Simulation summary

Task: estimate the DFT-PBEsol result for CdHgZn4Se6 [P3m1, no. 156].
Answer: softest optical mode frequency at q = 0 (negative if unstable) 19.76 cm^-1

Q: What does SevenNet-l3i5 (machine-learned potential) give for L12 CrNi3 [Pm-3m, no. 221] (ε_[001] = -1%, uniaxial)?
A: The softest optical mode frequency at q = 0 (negative if unstable) is 162.5 cm^-1.

Q: What does DFT (r2SCAN) give for Fe3Ga [Immm, no. 71] (ε_[010] = +1%, uniaxial)?
A: The softest optical mode frequency at q = 0 (negative if unstable) is 130.9 cm^-1.

Q: What does hybrid DFT (HSE06) give for Ni2AgIn [P4/mmm, no. 123]?
A: The softest optical mode frequency at q = 0 (negative if unstable) is 96.92 cm^-1.

Task: estimate the DFT (r2SCAN) result for RuAl2 [I4/mmm, no. 139] (+2.25% strain along the [001] axis, no transverse cell relaxation).
Answer: softest optical mode frequency at q = 0 (negative if unstable) 242.3 cm^-1

Q: What does DFT-PBEsol give for Cu3Te2 [P-3m1]?
A: The softest optical mode frequency at q = 0 (negative if unstable) is 75.59 cm^-1, the phonon-limited basal-plane resistivity at room temperature is 15.25 uOhm cm, the c-axis electron-phonon resistivity at room temperature is 26.43 uOhm cm, the EPC constant λ is 0.320 and the electron mean free path (EMFP) at room temperature is 9.984 nm.

Q: What does hybrid DFT (HSE06) give for Cs2K2Cd4AsP3 [Cm, no. 8] (under an applied pressure of 2 GPa)?
A: The softest optical mode frequency at q = 0 (negative if unstable) is 46.45 cm^-1.

Task: estimate the DFT (r2SCAN) result for LaIn2BiTe4 [P2/m, no. 10] (biaxial ε∥ = +2.4%, (001) plane).
Answer: softest optical mode frequency at q = 0 (negative if unstable) -25.90 cm^-1

Q: What does DFT (r2SCAN) give for Mg5SSeTe3 [R3m, no. 160]?
A: The softest optical mode frequency at q = 0 (negative if unstable) is 29.45 cm^-1.

Task: estimate the DFT-PBEsol result for MgCd2S2Te [P3m1, no. 156] (under an applied pressure of 6 GPa).
Answer: softest optical mode frequency at q = 0 (negative if unstable) 13.17 cm^-1

Q: What does DFT (r2SCAN) give for NbPtCu4 [F-43m, no. 216] ((110) in-plane biaxial strain of +1.6%, no out-of-plane cell relaxation)?
A: The softest optical mode frequency at q = 0 (negative if unstable) is 91.67 cm^-1.

Q: What does DFT-PBEsol give for BaSnZnSb2 [Cmc21, no. 36]?
A: The softest optical mode frequency at q = 0 (negative if unstable) is 38.97 cm^-1.